Computed values

Fe₃CrO₆ (C2, #5) / r2SCAN+U / largest atomic magnetic moment: 3.90 μ_B / net magnetization: 0.21 T / energy of the lowest non-ferromagnetic order relative to the ferromagnetic state: -226 meV per magnetic atom
MgMnFeOsO₆ (R3, #146) / r2SCAN / largest atomic magnetic moment: 3.78 μ_B / net magnetization: 0.33 T / energy of the lowest non-ferromagnetic order relative to the ferromagnetic state: -81 meV per magnetic atom
Ta₂Mn₃Fe (P6₃/mmc, #194) / r2SCAN / largest atomic magnetic moment: 2.25 μ_B / net magnetization: 0.00 T / spin polarization ratio at the Fermi energy (absolute value): 0.0 % / energy of the lowest non-ferromagnetic order relative to the ferromagnetic state: -56.4 meV per magnetic atom
MnVF₇ (C2/m, #12) / r2SCAN+U (remark: the magnetic order is undecided) / largest atomic magnetic moment: 3.29 μ_B / net magnetization: 0.28 T / energy of the lowest non-ferromagnetic order relative to the ferromagnetic state: 0.0 meV per magnetic atom